First-principles data

HISS+SOC run on (11-20) trigonal Ba2O2SeTeZn2 surface (space group #156), thickness t = 4.2 Å finished: theoretical direct band gap = 3.671 eV
HSE12s run on rhombohedral tin(IV) sulfide (SnS2) (space group #166), nanosheet, 1 layer thick finished: theoretical direct band gap = 2.801 eV [experiment: bulk SnS2 (CdI2 type, P-3m1): smallest direct gap 2.88 eV (single crystal, forbidden direct transitions, optical absorption)]
r²SCAN run on triclinic zinc metatitanate (ZnTiO3) (space group #2), (100) surface, thickness t = 9.9 Å finished: theoretical direct band gap = 3.694 eV [experiment: bulk ZnTiO3 (R-3): band gap 3.1 eV]
GGA-PBEsol run on (100) tetragonal Cl2I2MgRb2 surface (space group #139), thickness t = 10.2 Å finished: theoretical direct band gap = 3.335 eV
HISS run on (010) monoclinic HgI2Pb2S2 surface (space group #12), thickness t = 11.1 Å finished: theoretical direct band gap = 3.364 eV
DFT-LDA run on rhombohedral ClSbSe (space group #166) finished: theoretical direct band gap = 0.699 eV
HISS+SOC run on BeZnSn2As4 (space group I-4), (100) surface, 14.3 Å film finished: theoretical direct band gap = 1.761 eV
HSE06@PBE run on orthorhombic lithium stannate (Li2SnO3) (space group #36), (100) surface, thickness t = 10.1 Å finished: theoretical direct band gap = 3.931 eV